## pristine GaAs(001) c(4×4)β, neutral In atom on Ga's site, 1.28 nm² cell
rev-vdW-DF2//r2SCAN+rVV10 results
remark: r2SCAN+rVV10 missed its lab check
segregation energy from the ninth atomic layer to the third atomic layer (negative if favourable): -0.22 eV
segregation energy from the ninth atomic layer to the fifth atomic layer (negative if favourable): -0.03 eV
segregation energy from the ninth atomic layer to the seventh atomic layer (negative if favourable): -0.04 eV

## clean GaAs(001)-c(4×4)β, neutral Ge atom on Ga's site, 1.28 nm² cell
r2SCAN+rVV10 results
remark: this method missed its lab check
segregation energy from the ninth atomic layer to the third atomic layer (negative if favourable): -0.68 eV
segregation energy from the ninth atomic layer to the fifth atomic layer (negative if favourable): -0.23 eV
segregation energy from the ninth atomic layer to the seventh atomic layer (negative if favourable): -0.07 eV